DFT results

Formula & Symmetry & Case & Method & Mean electronic dielectric constant ε_∞ & Long-wavelength refractive index n_∞ averaged over polarisation directions \\
\hline
Cs2ThI2Br4 & C2/m & - & DFT (r2SCAN) & 3.148 & 1.774 \\
Cs3KAuI2Cl & Pm & on the lattice of Cs3RbAuI2Cl & AK13 & 2.449 & 1.565 \\